Calculated properties

We ran r²SCAN on hexagonal NaAlAsH [P63mc] and found that its formation energy per atom is -0.55 eV per atom.
We ran r²SCAN on Ba2CaZnO4 [Cmmm] and found that its formation energy per atom is -2.27 eV per atom.
When orthorhombic ordered ZnSe0.25Te0.75 [Cmmm] is calculated with r2SCAN+SOC (remark: doubtful: it includes the strain energy of another functional's geometry), the formation energy per atom is -0.28 eV per atom.
When tetragonal ScSbO4 [I41/a] is calculated with MACE-MPA-0 (machine-learned potential), the formation energy per atom is -2.40 eV per atom.
We ran PBEsol on Sr2InBiO6 [C2/m] and found that its formation energy per atom is -1.99 eV per atom.
We ran r²SCAN on rhombohedral CrNiO3 [R-3] and found that its formation energy per atom is -1.76 eV per atom.
When trigonal Al4N2PAs [P3m1] is calculated with r2SCAN-L, the formation energy per atom is -0.74 eV per atom.
When trigonal Ba2SrGa2 [P-3m1] is calculated with vdW-DF3-opt2, the formation energy per atom is -0.31 eV per atom.
When NaCuGaBO4 [I-4] is calculated with MS1, the formation energy per atom is -1.72 eV per atom.
When monoclinic Ge5Pb3C6 [Cm] is calculated with WC (remark: doubtful: it includes the strain energy of another functional's geometry), the formation energy per atom is 0.75 eV per atom.
When tetragonal CoNiHg2 [P4/mmm] is calculated with r²SCAN (remark: not the ground state), the formation energy per atom is 0.33 eV per atom.
We ran PET-OMat-S (machine-learned potential) on tetragonal MnCrAl [P4/nmm] and found that its formation energy per atom is -0.20 eV per atom.
When tetragonal Ni5PdCu2 [I4/mmm] is calculated with r²SCAN, the formation energy per atom is 0.06 eV per atom.
When cubic TiMo3 [Fm-3m] is calculated with r2SCAN+SOC, the formation energy per atom is -0.11 eV per atom.
When rhombohedral MgScS2 [R-3m] is calculated with LDA, the formation energy per atom is -1.76 eV per atom.
We ran PET-OMat-S (machine-learned potential) on tetragonal Nb2Au [I4/mcm] and found that its formation energy per atom is 0.11 eV per atom.